Calculated properties

[G0W0@r2SCAN, with the vacuum from r2SCAN] GaAl3O6 (R-3), (0001) surface (remark: from the mean of two faces 0.6 eV apart): IP (G0W0, most stable surface) = 8.60 eV, electron affinity χ of the lowest-energy surface from G_0W_0 = 0.41 eV